DFT results

1. OH-terminated amorphous SiO₂ (4.1 OH nm⁻²), Cl atom (in Cl2Hf; bonded to Hf; one of 2 alike) of the adsorbed product of the step O-H* + O-HfCl3* → (O)2HfCl2* + HCl (earlier: HfCl4 binds at O-H and loses Cl as HCl), coverage 0.69 per nm²: r2SCAN+rVV10 (remark: one small patch, and a learned potential made the glass; the surface is metastable, as it has a lower form; the product may have lower forms) bond length Cl-Hf 2.32 Å, height above the adsorbate-free surface's top heavy atom 2.6 Å
2. fluorinated wurtzite ZnO(10-10), with 11.9 F per nm², Cl atom (in Cl3Hf; bonded to Hf, and to Zn of the surface) of reacted HfCl4 (split into Cl3Hf (on F, O and Zn) and Cl (on Zn)), coverage 0.75 per nm²: r2SCAN+rVV10 (remark: the surface is metastable, as it has a lower form; other products may be lower) bond length Cl-Hf 2.43 Å, bond length Cl-Zn (to the surface) 2.45 Å, height above the adsorbate-free surface's top heavy atom 0.2 Å